DFT results

Within DFT (PBEsol), neutral Sb$_{\mathrm{Rh}}$ (4-fold site) in La$_2$MnRh$_3$Sb$_4$ (P$\bar{4}$m2) (30-atom cell) is found to have a mean outward NN displacement Δr around the defect of 0.314 Å and a maximum displacement of a host atom from its unrelaxed position of 0.324 Å.